DFT results

HSE06 run on LuGaO3 (lutetium gallium oxide) in R-3 finished: calculated minimum direct band gap = 5.78 eV
r²SCAN+U run on MnO21P6Ta2 in P2_1/c finished: calculated minimum direct band gap = 1.98 eV
HSE06 run on Ba11As4Se5 in C2 finished: calculated minimum direct band gap = 1.82 eV, calculated band gap with SOC = 1.78 eV
HSE06 run on Cs8Ta5V3N16 (cesium tantalum vanadium nitride) in P-43m finished: calculated minimum direct band gap = 2.21 eV, calculated band gap with SOC = 2.15 eV